DD-r2SCANH with spin-orbit coupling predicts that Bi₂O₂Se (bismuth oxyselenide) (No. 164) has an excess of the smallest direct bandgap over the fundamental bandgap at the DD-r2SCANH level of 0.00 eV.

DD-r2SCANH with spin-orbit coupling gives KTlF₄ (No. 13) an excess of the smallest direct bandgap over the fundamental bandgap at the DD-r2SCANH level of 0.00 eV.

DD-r2SCANH with spin-orbit coupling predicts that YSc(OH)₆ (No. 148) has an excess of the smallest direct bandgap over the fundamental bandgap at the DD-r2SCANH level of 0.05 eV.

DD-r2SCANH with spin-orbit coupling predicts that Ba₃Au₂O₆ (No. 47) has an excess of the smallest direct bandgap over the fundamental bandgap at the DD-r2SCANH level of 0.32 eV.